Computed values

* Al in Fm-3m, Cu-Ti pair (Cu on Al's site and Ti on Al's site), 108-site supercell, 4.85 Å apart, on lattice sites 4.88 Å apart, sharing 2 host neighbours: RPBE on rescaled r2SCAN geometries (remark: the same calculation in r2SCAN missed its lab check on indium's pairs in Cu and Ag; may not be converged with the k-mesh) binding energy (positive if they attract) 0.029 eV
* single Hf atom adsorbed at a close-packed step of Mo(110): RPBE energy at the step's foot relative to the terrace -0.930 eV
* monoclinic zirconium dioxide, pair made of a La atom occupying a Zr lattice site and a La atom occupying a Zr lattice site, charge -1, spin 1/2, about C1 symmetry, nucleus: Zr with 7 O at 2.07 to 2.20 Å, 2.18 Å from the atom with the most spin: DD-PBE0 on HSE06 geometries (remark: this charge is never the stable one; the isotropic part is numerically unsure by about 3 MHz; the isotropic part lacks core polarization) isotropic ⁹¹Zr hyperfine coupling a 11.0 MHz
* amorphous In-Ga-Zn-O (In:Ga:Zn = 3:2:1), O atom (neighbours Zn at 1.90 Å (which has 4 O), Zn at 1.99 Å (4 O), In at 2.14 Å (6 O), In at 2.42 Å (6 O)), melt-quench model no. 7, without defects, 1 eV smearing, energy calibration from the experimental ZnO peak position: r2SCAN with half a core hole (remark: not checked against measurements; a learned potential made the glass) peak cross-section of the O K-edge absorption (1st of 3 peaks) 1.07 Mb, peak cross-section of the O K-edge absorption (2nd of 3 peaks) 0.84 Mb, peak cross-section of the O K-edge absorption (3rd of 3 peaks) 0.72 Mb